Calculated properties

ZnSiN2 (R3m), at 10 GPa
functional: r2SCAN+D3(BJ)
lattice parameter a: 2.997 Å
c lattice constant: 15.28 Å
crystal density: 5.095 g/cc
mean nearest-neighbour distance: 1.750 Å
minimum first-shell coordination distance d_min of N: 1.626 Å
distance from N to its farthest first-shell neighbor: 2.037 Å

ZrAl3-type Pd3In (I4/mmm, #139), (100) plane strained biaxially by +1%
functional: OFR2
remark: doubtful: the average over energy may be far from the value at the Fermi level itself, and can even change the other way
average DOS within approximately ±0.2 eV of the Fermi level: 0.457 states/eV per atom